When an In vacancy defect in BiInTe2 (bismuth indium telluride) in R3m is calculated with r2SCAN+rVV10 with HSE06 band edges (remark: The perfect crystal gains by a distortion that a defect or a carrier set off in another calculation, so it is probably unstable at 0 K, and these numbers are for the undistorted form; Its formation energy is below zero at every Fermi level, so either the crystal takes up this defect in bulk, or a competing phase that would limit it isn't listed), the charge-state transition level (0/-1) referenced to the VBM is 0.00 eV and the charge-state transition level (0/-1) under the CBM is 0.15 eV.

When the (22-1) surface plane of β-osmium tetraphosphide (2 P termination above Os3P8, from the bulk band edges) is calculated with r2SCAN, the conduction band minimum below the vacuum level is 3.93 eV.

When Ag_{i} diffusion in wurtzite beryllium oxide (q=+1) is calculated with HSE06 (remark: In r2SCAN a form with the displaced host atom further from the guest, or the host further rearranged, lies up to 0.2 eV below the lowest compact form), the migration barrier in the (0 0 1) plane is 0.81 eV.

We ran r2SCAN on the (001) surface plane of α-copper(II) iodate (I termination above O and O, from the bulk band edges) and found that its ionization energy is 5.91 eV.

We ran r2SCAN on the (010) surface of Bi2Ti4O11 in C2/m (ending in Bi2Ti4O11 over Bi2Ti4O11) and found that its surface energy per unit area is 0.84 J m-2.

When a random alloy of Ta0.25V0.75 in Im-3m is calculated with r2SCAN, the average Ta–Ta nearest-neighbor distance is 2.77 angstrom, the mean first-shell distance R for Ta–V pairs is 2.70 angstrom and the average V–V nearest-neighbor distance is 2.63 angstrom.

We ran r2SCAN on the (010) surface of AuSn2 in Pbca (ending in Sn over Au) and found that its outward relaxation of surface Sn atoms relative to the slab center is -0.29 angstrom.

We ran r2SCAN on the (001) surface plane of intermetallic NdNi2In in Pmma (In termination above Nd) and found that its tensile surface stress τ averaged over in-plane directions is 0.6 N/m.

We ran r2SCAN with HSE06 band edges on a La dopant on a Ca site in Ca5Ga6O14 (calcium gallium oxide) in Cmc2_1 (4a site (0, 0.03, 0), most favorable growth conditions for the defect) and found that its formation energy with the Fermi level at midgap is -1.37 eV.

We ran HSE06 on the (100) surface plane of orthorhombic neodymium orthoferrite (2 O termination above Nd, from the bulk band edges) (remark: 4f levels left out) and found that its conduction band minimum below the vacuum level is 3.13 eV.

We ran r2SCAN on a learned potential's paths on O vacancy hopping in magnesium hafnate in R3c (ion charge: -2, path: the easiest that leads in all three directions) and found that its activation energy for migration in all three dimensions is 0.88 eV.

We ran r2SCAN on the (0001) surface of Sc3IrZn3Ge2 in P-62m (ending in Sc3Ir over Zn3Ge2 and, on the other side, ending in Zn3Ge2 over Sc3Ir) and found that its average surface formation energy is 1.88 J m-2 and its average of the principal surface stresses (mean of both faces, tension positive) is 0.6 N/m.

When a F dopant on an O site in SrAl2GeO6 in C2/c (Wyckoff site 8f, x = 0.18, y = 0.02, z = 0.08, optimal growth conditions for forming this defect) is calculated with r2SCAN with HSE06 band edges (remark: further charges may be stable), the formation energy at the VBM for charge state +1 is -1.91 eV, the formation energy at the VBM for charge state 0 is 2.38 eV and the formation energy at the VBM for charge state -1 is 8.21 eV.

We ran HSE06 on the (100) surface plane of intermetallic ZrPtSn in F-43m (Pt termination above ZrSn, from the bulk band edges) and found that its ionization energy is 5.03 eV.

We ran r2SCAN on a neutral W vacancy defect in tetragonal barium tungstate (W-rich chemical potentials) and found that its E_f is 13.28 eV.

We ran r2SCAN+rVV10 on HgCdS2 (mercury cadmium sulfide) in Pmn2_1 and found that its calculated E_g is 0.62 eV.